{"formula": "Al", "sg": "Fm-3m", "case": "argon atoms randomly occupying aluminum lattice sites, 5.8 per 100 lattice sites", "xc": "GGA-PBEsol", "remark": "the lattice partly rebuilt itself on relaxing; a cell changed shape, which a film might not allow", "minimum interatomic distance r_min for Ar-Ar pairs [Å]": 2.78, "shortest Ar–Al distance [Å]": 2.75, "minimum interatomic distance r_min for Al-Al pairs [Å]": 2.52}